Q: What does OFR2 give for HfNbCS [P-6m2]?
A: The density of states within about 0.4 eV of the Fermi level is 0.349 states/eV per atom.

Q: What does DFT (r2SCAN) give for the (112̄0) face of TlAg₂NaSe₂ [P3̄m1] (6.7 Å thin film)?
A: The electron affinity is 3.88 eV.

Task: estimate the PET-OMat-S (machine-learned potential) result for the (0001) face of InAg₃ [P6₃/mmc] (9.5 Å thin film).
Answer: surface energy 0.60 J/m2

Task: estimate the PBEsol+D4 result for the (100) face of Al₄Ca [I4/mmm] (4.3 Å thin film).
Answer: work function 3.98 eV

Task: estimate the hybrid DFT (HSE06) result for Ti substituting for Zr in Zr4NbC4 [I4/m] (1 in 16).
Answer: density of states within about 0.4 eV of the Fermi level 0.344 states/eV per atom

Q: What does hybrid DFT (HSE06) give for Ti2V4Pd3 [Fmm2]?
A: The calculated band gap is 0.00 eV.

Task: estimate the DFT-PBEsol result for neutral antisite Ni on the Cu sublattice (Ni_{Cu}) in Al₆CuNi₃Ru₂ [P4mm] (48 atoms per supercell, pure elements as reference).
Answer: formation energy -0.79 eV

Q: What does DFT (LDA) give for Sc₂Y₂BBr₅ [C2/m]?
A: The density of states within about 0.4 eV of the Fermi level is 0.413 states/eV per atom.

Task: estimate the DFT (r2SCAN) result for Mn₆W₂MoSi₃ [C2/m].
Answer: volume 11.9 Å³/atom

Q: What does rVV10 give for a Cl substitutional on O (Cl_{O}) (site 1 of 4) in SrSnO₃ (strontium tin oxide) [C222₁] (on 1 of 24 sublattice sites) (remark: doubtful: it includes the strain energy of another functional's geometry)?
A: The substitution energy is 2.80 eV.

Q: What does DFT (r2SCAN) give for Y8Ge5S [I-4]?
A: The lattice constant a is 8.739 Å and the lattice constant c is 8.852 Å.

Task: estimate the DFT (r2SCAN) result for a Nb substitutional on Cd (Nb_{Cd}) in sphalerite-type cadmium(II) telluride (25% Nb-doped).
Answer: lattice constant a 6.558 Å, mean distance from the doped site to its 4 nearest neighbours 2.783 Å and change in volume per atom 0.000 %

Q: What does PET-OMat-S (machine-learned potential) give for Ga₃PAs₂ [Pm]?
A: The elastic Debye temperature is 344.1 K.

Q: What does DFT (r2SCAN) give for the neutral Nb vacancy (V_{Nb}) in GaZn₂Nb [P4/mmm] (32 atoms per supercell, pure elements as reference)?
A: The formation energy is 1.63 eV.

Q: What does rSCAN give for Ir₄SbAs₃S₄ [R3]?
A: The calculated band gap is 1.74 eV.

Task: estimate the HISS result for the (010) face of ordered Cd₀.₅Hg₀.₅S₀.₂₅Te₀.₇₅ [Cm] (11.2 Å thin film).
Answer: electron affinity 4.27 eV